DFT results

compound; space group; method; bulk modulus [GPa]
Al5Rh4Ru; P4/mmm; PBEsol; 214
Y6NbSe12; R-3; PBEsol; 58